First-principles data

[r²SCAN] Ba3Nb2O9Zr (space group P4/mmm, tetragonal): E_f = -3.32 eV/atom
[PET-OMat-S (machine-learned potential)] GaInSeTe (space group Cm, monoclinic): E_f = -0.31 eV/atom